First-principles data

| Crystal | Space group | Case | Functional | Result |
|---|---|---|---|---|
| Tl2O (thallous oxide) | R-3m, rhombohedral | - | PBE+D3(BJ) | theoretical direct band gap 0.466 eV |
| AlRhTh | P-62m, hexagonal | - | r2SCAN+rVV10 | mean density of states in a window of roughly ±0.4 eV centred on EF 0.613 states/eV per atom |
| MoTi (001) surface | P2_1/m, monoclinic | 15.2 Å film | EAM (force field) | specific surface energy 1.68 J/m² |
| GaInSb2 (11-20) surface | P3m1, trigonal | 4.5 Å film | PET-MAD-S 1.6 (machine-learned potential) | specific surface energy 0.39 J/m² |